First-principles data

According to HSE06 ΔSCF on r²SCAN+rVV10 geometries, a surface O atom (bonded to 4 La; 1.0 Å below the adsorbate-free surface's top heavy atom) beside reacted SiH2Cl2 (split into ClH2Si (on La and O) and Cl (on La)) on bare hexagonal La2O3(0001) (coverage 0.83 per nm²) (remark: its lab check passed, but had no case like this; the substrate's O line converged slowly; other products may be lower; a little less sure, as it converged slowly) has a binding energy offset of the oxygen 1s photoemission peak from the substrate's own peak of -0.16 eV.